PET-OMat-S (machine-learned potential) gives Sc2PbSi in #31 an enthalpy of formation of -0.46 eV/atom.
Experimentally, NiSe (phase not stated) has a formation enthalpy of -14.7 kcal/mol (precipitated). DFT-PBE predicts that hexagonal NiSe (remark: doubtful: it includes the strain energy of another functional's geometry) has an enthalpy of formation of -0.12 eV/atom.
DFT-PBE gives ordered Ge0.5Si0.5O2 in #65 an enthalpy of formation of -2.07 eV/atom.
DFT (LDA) predicts that Mn3AlC in #221 has an enthalpy of formation of -0.22 eV/atom.